{"compound": "pristine TiN(100)", "system": "SiH3(NSi2H6) adsorbed on a full inhibitor layer of aniline (bound by aniline → C6H6N* + ½ H2; 4.5 per nm²), less one molecule per cell,, 1.78 nm² cell", "method": "rev-vdW-DF2//r2SCAN+rVV10", "remark": "not checked against measurements", "molecular adsorption energy, E(surface + molecule) − E(surface) − E(molecule) [eV]": -1.02}
{"compound": "amorphous HfO₂ surface with an OH density of 6.7 nm⁻²", "system": "reaction O-H* + Ge2H6 → O-GeH3* + GeH4, 1.19 nm² cell", "method": "ωB97M-V//r2SCAN+rVV10", "remark": "r2SCAN+rVV10 missed its lab check on barriers; a higher saddle may lie on the way; an approximate top, which may be no true saddle; one patch of a glass that a learned potential made", "activation energy from the adsorbed state [eV]": 1.10, "apparent activation energy relative to the separated reactants [eV]": 0.41}
{"compound": "bare W(110)", "system": "reaction [C8H20NSi]* + HfCl4 → Cl* + [C8H20NSi]HfCl3* at a full inhibitor layer of (tert-butyl)(dimethylamino)dimethylsilane (bound by SiMe2(tBu)(NMe2) → SiC8H20N* + ½ H2; 2.0 per nm²), 1.48 nm² cell, gas at 10 Pa", "method": "transition-state theory on rev-vdW-DF2//r2SCAN+rVV10", "remark": "not checked against measurements; an unconfirmed saddle; with estimated vibrations", "log10 of the surface reaction rate constant relative to the adsorbed state, k in s⁻¹, T = 250 °C": -0.3}
{"compound": "clean Ru(0001)", "system": "triisobutylaluminium adsorbed on a full inhibitor layer of (dimethylamino)trimethylsilane (bound by SiMe3(NMe2) → SiC5H14N* + ½ H2; 1.9 per nm²), 1.57 nm² cell", "method": "rev-vdW-DF2//r2SCAN+rVV10", "remark": "not checked against measurements; the inhibitors move aside, over an unknown barrier", "molecular adsorption energy, E(surface + molecule) − E(surface) − E(molecule) [eV]": -0.86}
{"compound": "dehydrated a-SiO₂ (1.4 free OH nm⁻², strained and exposed Si)", "system": "reaction Ru(EtCp)2 → RuC14H17* + H* (Ru(EtCp)2 = bis(ethylcyclopentadienyl)ruthenium) at a full inhibitor layer of butanethiol (bound by BuSH → C4H9S* + H*; 0.7 per nm²), 1.45 nm² cell, gas at 10 Pa", "method": "transition-state theory on rev-vdW-DF2//r2SCAN+rVV10", "remark": "not checked against measurements; from a constrained structure, not a true saddle; one patch of a glass that a learned potential made; the slab has a lower form; with estimated vibrations", "kB T² d ln k/dT for the reaction from the adsorbed state at 250 °C [eV]": 1.90, "log10 of the surface reaction rate constant relative to the adsorbed state, k in s⁻¹, T = 250 °C": -7.2, "log10 of the reverse rate constant in s⁻¹ at 250 °C": 4.1, "lg(rf / s⁻¹) per site, reverse reaction excluded, T = 250 °C": -14.5}
{"compound": "clean Cu(111)", "system": "bis(1-dimethylamino-2-propoxo)copper adsorbed, 1.48 nm² cell, gas at 10 Pa", "method": "transition-state theory on r2SCAN+rVV10", "remark": "a lower, reacted state exists", "log₁₀ of the equilibrium fractional surface coverage of the undissociated molecule at 250 °C, reactions excluded": 0.0}